tetragonal Ni₄HfSc₃ in No. 139 was studied in r2SCAN, where its reflectance at a wavelength of 450 nm equals 37 %, its reflectance at a wavelength of 550 nm equals 35 %, its reflectance at a wavelength of 633 nm equals 35 % and its reflectance at a wavelength of 650 nm equals 36 %.
Within r2SCAN+rVV10, C14H10FNO2 in P21 is found to have a ΔEf of -0.2 eV atom⁻¹.
tetragonal AuFeZr₄ in No. 124 was studied in r2SCAN, where its Zr 4d PDOS per atom integrated over occupied states equals 3.1, its Zr 4d-band center vs. EF (occupied states) equals -1.51 eV, its Fe 3d PDOS per atom integrated over occupied states equals 6.9, its Fe 3d-band center vs. EF (occupied states) equals -1.93 eV, its Au 5d PDOS per atom integrated over occupied states equals 9.5 and its Au 5d-band center vs. EF (occupied states) equals -5.57 eV.
rhombohedral Zn₃Cu₆Sr₂ in No. 167 was studied in r2SCAN, where its unsigned quadrupole coupling constant (QCC) of Cu equals 21.3 MHz, its highest Cu NQR frequency equals 11.6 MHz, its Vzz at the Zn nucleus equals 3.84 ×10²¹ V/m², its Zn quadrupolar asymmetry parameter ηQ equals 0.85, its unsigned quadrupole coupling constant (QCC) of Zn equals 11.3 MHz and its highest Zn NQR frequency equals 3.07 MHz.
orthorhombic TiLa₂BaN₄ in No. 63 was studied in r2SCAN, where its shear modulus equals 44.3 GPa, its Young's modulus equals 117 GPa, its transverse contraction ratio equals 0.32, its density ρ equals 5.89 g/cc, its B equals 105 GPa and its elastic anisotropy index Aᵁ equals 0.70.
Within r2SCAN, Ti5NbSn2 in I4/mmm is found to have a real part of the dielectric function at 633 nm of -1.8 and an Im(ε) at 633 nm of 21.
Within r2SCAN+U+rVV10, triclinic V₆O₅F₁₉ in No. 1 is found to have an a-axis hole effective mass of 9.7 m_e.
orthorhombic Sc₃Ge₇ in No. 65 was studied in r2SCAN, where its ρ × λ (worst axis) equals 31.3 ×10⁻¹⁶ Ω m².
Within r2SCAN+rVV10 shifted to the HSE06 gap, monoclinic CuOF₂ in No. 12 is found to have a long-wavelength refractive index of 1.54, an electronic contribution to the dielectric constant of 2.37, a refractive index at a wavelength of 589 nm of 1.56, an optical anisotropy Δn in the long-wavelength limit of 0.167, a birefringence value (Δn) at λ = 589 nm of 0.176 and an Abbe's number of 39.
monoclinic SrB₂O₆H₄ in No. 15 was studied in r2SCAN, where its hull distance equals 0.0 meV per atom, its cohesive energy equals 5.19 eV atom⁻¹ and its density ρ equals 3.01 g/cc.
Within r2SCAN, monoclinic VRhCa₂O₆ in No. 14 is found to have a stiffness coefficient c46 of -7.2 GPa.
Within r2SCAN, ZnPt(CN)6 in Fm-3m is found to have a N 2p PDOS per atom integrated over occupied states of 3.6 and an occupied N 2p band center relative to the valence band maximum of -1.88 eV.
tetragonal Bi₂MgYbCs₂ in No. 115 was studied in r2SCAN+rVV10, where its minimum Mg–Bi interatomic distance equals 3.11 Å, its minimum Yb–Bi interatomic distance equals 3.11 Å and its minimum Cs–Bi interatomic distance equals 3.98 Å.
Within r2SCAN+U, monoclinic Ir₄NiCa₁₅O₂₄ in No. 3 is found to have a K/μ of 2.62, a longitudinal elastic wave velocity (vl) of 5.78 km s⁻¹, a vt of 2.91 km s⁻¹, a mean acoustic wave velocity of 3.26 km s⁻¹, a Debye temperature of 418 K and a κph,min of 1.2 W/m·K.
tetradymite (Bi₁₄Te₁₃S₈) in No. 148 was studied in r2SCAN+rVV10, where its electron density-of-states effective mass equals 0.16 m_e, its effective density of states for electrons at T = 300 K equals 1.6e+18 per cm³, its energy difference between the first and second conduction bands equals 0.68 eV, its hole eff. mass equals 0.38 m_e, its hole DOS mass mdh equals 0.35 m_e and its effective valence band density of states (300 K) equals 5.2e+18 per cm³.
monoclinic Al₂La₂Ge₂C in No. 12 was studied in r2SCAN, where its unsigned quadrupole coupling constant (QCC) of Al equals 8.98 MHz, its highest Al NQR frequency equals 2.53 MHz, its Vzz at the Ge nucleus equals 3.53 ×10²¹ V/m², its Ge quadrupolar asymmetry parameter ηQ equals 0.45, its unsigned quadrupole coupling constant (QCC) of Ge equals 16.7 MHz and its highest Ge NQR frequency equals 2.74 MHz.
rhombohedral Fe₇Y₃B₂ in No. 166 was studied in r2SCAN, where its bulk elastic modulus equals 118 GPa.
tetragonal Au₅Sb in No. 123 was studied in r2SCAN, where its ΔEf equals 0.1 eV atom⁻¹.
CaAl2SiO6 in Cc was studied in r2SCAN shifted to the HSE06 gap, where its long-wavelength refractive index equals 1.69, its electronic contribution to the dielectric constant equals 2.87, its refractive index at a wavelength of 589 nm equals 1.71, its optical anisotropy Δn in the long-wavelength limit equals 0.024, its birefringence value (Δn) at λ = 589 nm equals 0.026 and its Abbe's number equals 72. As measured, CaAl2SiO6 (clinopyroxene, C2/c) has a refractive index of 1.71 (at 589 nm, least principal value).
Within r2SCAN, tetragonal GaWRu₂ in No. 123 is found to have a DOS at the Fermi level (SOC included) of 0.58 per eV per atom.
Within r2SCAN shifted to the HSE06 gap, monoclinic Bi₃Ag₂NaS₆ in No. 12 is found to have a refractive index n at 35° from [100] (λ = 589 nm) of 3.99, a n(589 nm) at 48° from c of 4.33 and a n (E ∥ b, λ = 589 nm) of 4.35.
SrAgBi in P63/mmc was studied in r2SCAN+rVV10, where its Vzz at the Sr nucleus equals 0.43 ×10²¹ V/m², its Sr quadrupolar asymmetry parameter ηQ equals 0.00, its unsigned quadrupole coupling constant (QCC) of Sr equals 3.16 MHz, its highest Sr NQR frequency equals 0.527 MHz, its Vzz at the Ag nucleus equals 13.6 ×10²¹ V/m² and its Ag quadrupolar asymmetry parameter ηQ equals 0.00.
Ca2AlCrO5 in Ima2 was studied in r2SCAN+U, where its shear modulus equals 83.1 GPa, its Young's modulus equals 210 GPa, its transverse contraction ratio equals 0.26, its density ρ equals 3.75 g/cc, its B equals 148 GPa and its elastic anisotropy index Aᵁ equals 0.07.
monoclinic C₈H₁₂CdN₁₀O₂ in No. 9 was studied in r2SCAN+rVV10, where its stiffness coefficient c11 equals 14.7 GPa, its stiffness coefficient c12 equals 19.2 GPa, its stiffness coefficient c13 equals 11.2 GPa, its stiffness coefficient c22 equals 67.4 GPa, its stiffness coefficient c23 equals 21.8 GPa and its stiffness coefficient c33 equals 22.8 GPa.